crystal, space group, system, functional, remark, result, experiment
tetragonal lithium gadolinium copper telluride LiGdCuTe₄, P4/nmm, -, r2SCAN+rVV10, -, formation energy -0.84 eV per atom, -
monoclinic Y₃Te₂S, C2/m, -, r2SCAN+rVV10, -, volume 26.2 Å³ per atom, -
tetragonal MgZrPt₆ intermetallic, P4/mmm, -, r²SCAN, -, bulk modulus 222 GPa, -
monoclinic sodium strontium copper oxide NaSr₁₅Cu₈O₂₄, C2, -, r2SCAN+U, -, shear modulus 59 GPa; Young's modulus 148 GPa, -
cubic copper arsenide Cu₃As, Pm3̄m, -, r²SCAN, -, shear modulus 40 GPa; Young's modulus 109 GPa, -
orthorhombic GdMg₂Ir intermetallic, Cmcm, -, r2SCAN+rVV10, -, formation energy -0.45 eV per atom, -
orthorhombic barium tungsten oxide Ba₂WO₅ (001) surface, Pnma, -, r2SCAN+rVV10, -, surface energy 0.66 J/m², -
SmMnSi, P4/nmm, -, r²SCAN, -, shear modulus 59 GPa; Young's modulus 143 GPa, -
monoclinic MgIn₂GeN₄, Pc, -, r²SCAN, -, binding energy of a hydrogen-like donor 20.5 meV; orbital radius of a hydrogen-like donor 33.2 Å; static permittivity that screens a point charge 10.6, -
Pb15CrS48, Cm, -, HSE, -, computed band gap 1.16 eV, -
pyrochlore Pt₂In₂O₇, -, -, "the study of doping limits (r2SCAN, against HSE06's band edges)", -, n-type doping limit below the conduction-band bottom 0.39 eV; p-type doping limit above the valence-band top 0.13 eV; lower doping limit 0.13 eV, -
Rh3AsSe7, R3, -, r2SCAN+rVV10, -, magnetic moment 0.00 μB per atom, -
tetragonal SiS₂, I4̄2d, -, r2SCAN+rVV10, -, density 2.35 g/cm³; energy above competing phases 7 meV/atom; cohesive energy 4.40 eV/atom, "SiS2 (Ibam): cohesive energy 4.21 eV per atom (heats of formation); SiS2 (orthorhombic, Ibam): density 2.04 g/cm³"
tetragonal barium niobium sulfide Ba₃Nb₂S₇, I4/mmm, -, r²SCAN, -, volume 24.9 Å³ per atom, -
Cd2Al2S5, R3m, -, r2SCAN+rVV10, -, density 3.84 g/cm³; energy above competing phases 158 meV/atom; cohesive energy 3.75 eV/atom, -
tetragonal MnAl₃ intermetallic, I4/mmm, ISPIN = 1, r²SCAN, -, formation energy -0.01 eV per atom, MnAl3 (phase not stated): formation enthalpy -15.3 kcal/mol (298 K)
trigonal Li₂PoBr₆, P3̄1m, -, HSE, -, computed least direct gap 3.48 eV, -
tetragonal zirconium hydride Zr₂H₃, P4₂/mcm, -, r²SCAN, -, bulk modulus 133 GPa, -
monoclinic cadmium zinc sulfide Cd₂ZnS₃, Cc, -, r2SCAN+rVV10, -, density 4.66 g/cm³; energy above competing phases 8 meV/atom; cohesive energy 3.10 eV/atom, -
orthorhombic Ag₂HgSiO₄, Fmm2, -, r²SCAN, no self-trapped carrier was found, electron self-trapping energy 0.00 eV, -
monoclinic FeB₂O₄ (110) surface, P2₁/c, -, r²SCAN, -, surface energy 0.87 J/m², -
triclinic silver cadmium indium sulfide AgCd₃InS₅, P1, -, HSE, -, computed band gap 1.84 eV, -
triclinic bismuth indium gallium oxide Bi₇In₈GaO₂₄, P1, -, r²SCAN, -, electronic permittivity by r2SCAN 5.23, -
Ba5Bi5O13, C2, -, HSE, -, computed band gap 0.68 eV, -